Simulation summary

Q: What does rev-vdW-DF2//r2SCAN+rVV10 give for the reaction O-H* + SiMe3(NMe2) + NH3 → O-SiMe3* + HNMe2 + NH3 (first ligand exchange) on hydroxylated (101) surface of α-cristobalite SiO2, 4.9 OH nm⁻², all single silanols (cell cross-section 1.63 nm² parallel to the surface) (remark: not checked against measurements)?
A: The coadsorption energy of the two molecules prior to reaction (negative when bound) is -1.55 eV, the E(separated products) − E(separated reactants) is -0.84 eV, the best-site reaction energy including product desorption, from separated reactants to separated products (best of the sites found) is -0.94 eV, the E_rxn with the gaseous product still adsorbed, relative to the separated reactants is -2.10 eV and the E_des (both gaseous products together) is 1.26 eV.